{"formula": "monoclinic HfO2(-111) hydroxylated to 2.3 bridged and 2.3 terminal OH groups/nm²", "case": "C atom (in C4H12N2Zr; bonded to 3 H and N; one of 4 alike) of the adsorbed product of the step O-H* + O-Zr(NMe2)3* → (O)2Zr(NMe2)2* + HNMe2 (earlier: Zr(NMe2)4 binds at O-H and loses NMe2 as HNMe2), coverage = 0.76/nm2", "xc": "r2SCAN on r2SCAN+rVV10 geometries", "remark": "the product may have lower forms", "Q_Bader of C (ground state) [e]": 0.42, "atoms-in-molecules (AIM) charge on C with the core vacancy present and its charge counted [e]": -0.74, "Bader electron gain ΔN of the adsorbate in response to core ionization (overestimates the transferred charge)": 0.16, "spread of initial-state C 1s binding-energy shifts over like sites (maximum minus minimum) [eV]": 0.42}
{"formula": "clean (110) surface of tungsten", "case": "C atom (bonded to 2 F and C, and to W of the surface; one of 2 alike) of intact adsorbed hexafluorobutadiene, coverage = 0.88/nm2", "xc": "r2SCAN on r2SCAN+rVV10 geometries", "remark": "at best metastable, as a reacted form is lower", "Q_Bader of C (ground state) [e]": 0.78, "atoms-in-molecules (AIM) charge on C with the core vacancy present and its charge counted [e]": 0.05, "Bader electron gain ΔN of the adsorbate in response to core ionization (overestimates the transferred charge)": 0.85, "spread of initial-state C 1s binding-energy shifts over like sites (maximum minus minimum) [eV]": 0.08}
{"formula": "bare (010) face of beta-Ga2O3", "case": "C atom (in C4H10Al; bonded to 3 H and C; 2.2 Å above the adsorbate-free surface's top heavy atom) of reacted AlEt3 (split into C4H10Al (on Ga and O) and C2H5 (on Ga)), coverage = 0.73/nm2", "xc": "r2SCAN on r2SCAN+rVV10 geometries", "remark": "the surface is metastable, as it has a lower form; other products may be lower", "Q_Bader of C (ground state) [e]": -0.04, "atoms-in-molecules (AIM) charge on C with the core vacancy present and its charge counted [e]": -1.11, "Bader electron gain ΔN of the adsorbate in response to core ionization (overestimates the transferred charge)": 0.18}
{"formula": "clean (110) surface of molybdenum", "case": "C atom (bonded to 3 H and O; one of 3 alike) of intact adsorbed Si(nPr)(OMe)3, coverage = 0.65/nm2", "xc": "r2SCAN on r2SCAN+rVV10 geometries", "remark": "at best metastable, as a reacted form is lower", "Q_Bader of C (ground state) [e]": 0.38, "atoms-in-molecules (AIM) charge on C with the core vacancy present and its charge counted [e]": -0.68, "Bader electron gain ΔN of the adsorbate in response to core ionization (overestimates the transferred charge)": 0.54, "spread of initial-state C 1s binding-energy shifts over like sites (maximum minus minimum) [eV]": 0.05}
{"formula": "hydroxylated anatase TiO2(001), with 4.7 terminal OH per nm²", "case": "C atom (in C4H10AlO; bonded to 3 H and C; one of 2 alike) of the adsorbed product of the step O-H* + AlMe2(OiPr) → O-AlMe(OiPr)* + CH4, coverage 0.78 per nm²", "xc": "r2SCAN on r2SCAN+rVV10 geometries", "remark": "the real surface's full reconstruction is left out; the product may have lower forms", "Q_Bader of C (ground state) [e]": 0.04, "atoms-in-molecules (AIM) charge on C with the core vacancy present and its charge counted [e]": -1.10, "Bader electron gain ΔN of the adsorbate in response to core ionization (overestimates the transferred charge)": 0.07}
{"formula": "α-cristobalite SiO2(101) with 4.9 single silanols per nm²", "case": "C atom (in C4H10InO3; bonded to 2 H, O and C) of the adsorbed product of the step O-InEt2* + O3 → O-InEt(OOOEt)* (earlier: InEt3 binds at O-H and loses Et as C2H6), coverage 0.61 per nm²", "xc": "r2SCAN on r2SCAN+rVV10 geometries", "remark": "the product may have lower forms", "Q_Bader of C (ground state) [e]": 0.41, "atoms-in-molecules (AIM) charge on C with the core vacancy present and its charge counted [e]": -0.63, "Bader electron gain ΔN of the adsorbate in response to core ionization (overestimates the transferred charge)": 0.07}
{"formula": "4H-carborundum", "case": "beryllium-on-carbon substitution (Be_C), polytype 4H, defect charge +4, C position with 4-fold Si coordination at 1.89 Å", "xc": "r2SCAN", "C Bader charge (mean of 2 atoms, 3.9 Å from defect centre) [e]": -2.70}